With r2SCAN+rVV10, we obtain for tetragonal K₂MgTe₄ in No. 122 a shear modulus of 6 GPa and a Young's modulus of 16 GPa.

Calculations on tetragonal Cu₂WTe₄ in No. 121 with r²SCAN yield a shear modulus of 13 GPa and a Young's modulus of 32 GPa.